First-principles data

TiCo$_5$ (space group #216), +1.5% biaxial strain in the (001) plane
functional: LDA
density of states within about 0.2 eV of the Fermi energy: 1.379 states/eV per atom
spin polarisation near the Fermi level: -61.39 %
maximum site-projected spin moment: 1.637 Bohr magnetons
magnetocrystalline anisotropy energy (MAE, easy axis positive): -0.015 meV per atom
magnetocrystalline anisotropy energy density (positive for an easy axis): -0.222 MJ/m³
μ$_{orb}$ of the most magnetic element: 0.062 Bohr magnetons

V$_3$Mo$_2$ (space group #166)
functional: PBEsol
density of states within about 0.2 eV of the Fermi energy: 0.863 states/eV per atom

Ti$_5$W (space group #38)
functional: MS-PBEl
density of states within about 0.2 eV of the Fermi energy: 1.376 states/eV per atom

Zr$_2$Ir$_3$CuSi$_4$ (space group #115)
functional: HSE06
density of states within about 0.2 eV of the Fermi energy: 0.326 states/eV per atom
arithmetic mean of the Voigt and Reuss shear moduli: 50.70 GPa
Young's modulus (Voigt–Reuss–Hill average): 140.6 GPa
C$_{11}$: 261.3 GPa
C$_{12}$: 149.7 GPa
C$_{13}$: 194.8 GPa

Pd3Al2Sn3 (space group R-3m), on the lattice of Pd3In2Sn3
functional: r2SCAN
density of states within about 0.2 eV of the Fermi energy: 0.362 states/eV per atom

Ti3Ru2Cu (space group P4/mmm), +1.6% uniaxial strain along [001]
functional: r2SCAN
density of states within about 0.2 eV of the Fermi energy: 0.653 states/eV per atom
elastic strain energy: 1.764 meV per atom
uniaxial stress (tension positive): 2.791 GPa

HfPdAgAl (space group F-43m)
functional: PBEsol
density of states within about 0.2 eV of the Fermi energy: 0.397 states/eV per atom
average v$_F$: 5.231 10⁵ m/s
arithmetic mean of the Voigt and Reuss shear moduli: 27.33 GPa
Young's modulus (Voigt–Reuss–Hill average): 77.39 GPa
C$_{11}$: 165.5 GPa
C$_{12}$: 147.2 GPa

CuGaOTe (space group P4/nmm)
functional: PBEsol
density of states within about 0.2 eV of the Fermi energy: 0.406 states/eV per atom